Simulation summary

Formula  System  Method  Remark  Result
MeSH adsorbed on α-cristobalite SiO2(101) with 2.4 OSiMe3 and 2.4 OH per nm²  coverage 0.61 × 10¹⁴ cm⁻², molecular state  r²SCAN+rVV10  not checked against measurements; distant slab atoms move, so it may depend on the cell's size; one of several forms of this termination  adsorption energy E_ads (negative = exothermic) -0.51 eV
(111) surface of silicon with every outermost atom terminated by a single hydrogen atom  etch step (*Si)GeHCl2 + HF(g) → *SiH + GeHCl2F(g) (HF breaking the last Ge-Si back bond), A_cell = 1.15 nm²  transition-state theory on RPBE//r²SCAN+rVV10  r2SCAN+rVV10 missed its lab check on barriers  log base 10 of the number of barrier crossings per second per open site from the gas at 25 °C and 1 Torr -28.7; log base 10 of the number of barrier crossings per second per open site from the gas at 250 °C and 1 Torr -15.2; log base 10 of the number of barrier crossings per second per open site from the gas at 600 °C and 1 Torr -7.9
Rh(cyclo[CCHCHCHCH])(C2H4)2/Rh(111)  -  rev-vdW-DF2  this method missed its lab check  E_form (ref. Rh(s), CH4(g), H2(g)) 7.77 eV
clean (0001) surface of ruthenium  reaction MoO2Br2 → MoOBr2* + O*, in-plane cell area 1.01 nm²  optB88-vdW//r²SCAN+rVV10  r2SCAN+rVV10 missed its lab check on barriers; a higher saddle may lie on the way; a lower path may exist; a structure isn't fully relaxed; the adsorbed molecule has a nearly broken bond  energy barrier with respect to the adsorbed state 1.39 eV
clean (111) surface of copper  reaction RuO4 → RuO3* + O* at a full inhibitor layer of 1-hexyne (bound by BuCCH → C6H9* + ½ H2; 6.1 per nm²), less one molecule per cell,, in-plane cell area 1.48 nm²  rev-vdW-DF2//r²SCAN+rVV10  not checked against measurements; from a constrained structure, not a true saddle  ETS − E(separated reactants) -2.27 eV; energy barrier with respect to the adsorbed state 0.42 eV; change in transition-state energy due to the inhibitor (inhibited − uninhibited, most favorable site on each) -0.47 eV
a-AlN  reaction Al-N + HF → Al-F + H-N of one molecule with one Al-N bond, lowest among the bonds of this kind examined  PBE0-D3(BJ) on r²SCAN+rVV10 geometries  the same calculation in r2SCAN+rVV10 missed its lab check on reaction energies; a learned potential made the glass; the search is unsure in glasses with a metal; the attacked bond doesn't fully break  product-state energy with the free molecule plus empty glass as the zero of energy (negative = more stable) -2.69 eV
(10-14) symmetric tilt grain boundary about the [1-210] axis in hcp Re  -  r2SCAN  -  nearest-neighbour Re–Re spacing (minimum) 2.51 Å
an interstitial O2 molecule in amorphous In-Ga oxide (In:Ga = 3:1)  at a site beside a void where it rests at charge 0 as a triplet O2 molecule, with O bonded to no metal, and O bonded to no metal  HSE06  a learned potential made the glass; not checked against measurements, and a related check on crystals missed; one site in one model  correlation energy U including structural relaxation 0.10 eV
saddle point for the gas-phase MoOF4 + N2H4 → MoO(NH2NH)F3 + HF protonolysis reaction  singlet PES  ωB97X-D3(BJ)  -  H-F distance (forming bond) 1.16 Å; MBO(H···F) for the bond being formed 0.49
As_2O≡Ga• centre near the interface of Al2O3 on Ga-terminated GaAs(001)  0.7 Å into GaAs from interface 1 (cation-terminated top (001) face of GaAs, in contact with Al2O3)  TASK  one site in one model; the same calculation in HSE06 failed its lab check on Si and SiC  U_eff (q = 0) 0.17 eV
hexagonal GaN  As on the N site complexed with O on the N site, charge +1, atom: Ga with 2 N at 1.91 Å, 1 O at 2.02 Å and 1 As at 2.25 Å, 2.0 Å from the defect  r²SCAN ΔSCF  such values missed their lab check, which had only other elements  ΔBE(Ga 2p) vs. defect-free bulk 0.76 eV; initial-state component of the gallium 2p XPS chemical shift, referenced to the defect-free host 0.93 eV; final-state term of the Ga 2p CLS (referenced to the defect-free bulk) -0.17 eV
IrAl (CsCl prototype), Σ5 (310)[001] symmetric tilt GB, Ru on Al site  1 solute atom per 0.85 nm²  PBEsol  not checked against measurements  free-surface minus interface segregation energy per solute atom (Rice-Wang, negative = embrittling), with the most stable site on either fracture surface 1.13 eV
wurtzite Ga0.75Sc0.25N with La on 4.17% of the cation sites  stress-free, one quasi-random Ga34Sc12La2N48 cell  r2SCAN  the same calculation in HSE06 missed its lab check  calculated band gap (counting any defect levels) 2.5 eV
H3PO4-induced splitting of Si(CH2SiH3)(OH)2-NHSiH3 (SiCN model cluster) at its Si–N bond under aqueous conditions  associative attack at 1 molar etchant, with 3 more water molecules included explicitly  ωB97M-V/SMD//B3LYP-D4  this method missed its lab check; ωB97M-V's Si-N barriers are far below those from measured etch rates  gas-phase electronic energy term in the Gibbs free energy barrier ΔG‡ at 25 °C -61.6 kJ/mol; continuum solvation contribution to the Gibbs energy of activation at 25 °C 20.4 kJ/mol; zero-point correction to the Gibbs free energy barrier at 25 °C 18.6 kJ/mol; thermal enthalpy term ΔH‡_therm of the Gibbs energy of activation at 25 °C -5.3 kJ/mol; entropic contribution (−TΔS‡) to the Gibbs free energy of activation at 25 °C 67.2 kJ/mol
gas-phase reaction Ru(hfac)2 + H2O → Ru(OH)(hfac) + Hhfac  hfac: hexafluoroacetylacetonato  ωB97M(2)//PBE0-D3(BJ)  not checked against measurements; a ground state's spin is unsure  reaction enthalpy change, ΔH_rxn (298 K) 176.4 kJ/mol
Ru substituting for Co at the coincidence interface of Si-terminated CoSi2(111) with β-Si3N4(0001)  one solute atom per 0.49 nm², with Si3N4 strained -1.2% and -1.2% to fit a 4:1 surface-cell match at 0° rotation  PBEsol  the same calculation in r2SCAN missed its lab check; an idealized interface, with no sites tried inside the Si3N4; the fracture surfaces are metastable  ΔW_sep per solute atom (Rice-Wang), solute on the CoSi2 fracture surface, negative for embrittlement 0.47 eV